Calculated properties

Crystal, Space group, System, Theory, Remark, Bulk modulus [GPa], lab value
NbMoSe4, #6, -, r²SCAN+D3(BJ), -, 50, -
HfSiC2, #115, -, PET-MAD-S 1.6 (machine-learned potential), -, 170, -
MnFeIn, #62, -, SevenNet-l3i5 (machine-learned potential), doubtful: it relaxed to a cell whose proportions differ from the given one's by over 8%, 82, -
Mg3InN3, #194, -, DFT (PBEsol), -, 93, -
Ti2NbMn3, P4/mmm, -, PET-OMat-S (machine-learned potential), -, 171, -
HfTiZr4Sn4, #83, -, DFT (PBEsol), -, 117, -
ordered In0.75Ga0.25N, #221, -, r2SCAN meta-GGA, -, 192, -
GaAl5B2N8, P3m1, -, PET-OMat-S (machine-learned potential), -, 210, -
PbO (lead(II) oxide), #225, keeping the BaO lattice, r2SCAN meta-GGA, -, 39, unstrained PbO (phase not stated): bulk modulus = 23.1 GPa
WCo2Zn, #123, -, SevenNet-l3i5 (machine-learned potential), doubtful: it relaxed to a cell whose proportions differ from the given one's by over 8%, 282, -
BaPt3B, #99, -, r2SCAN meta-GGA, -, 140, -
MoOF4 (molybdenum oxytetrafluoride), #15, -, rVV10, -, 15, -
CuNiPt6, #139, -, EAM (force field), -, 240, -
ScRhInAl4, #123, -, r2SCAN meta-GGA, -, 104, -
In3AlAs2Sb2, Pmm2, -, r2SCAN meta-GGA, -, 53, -
HfRuI6, P-31m, -, DFT-LDA, -, 20, -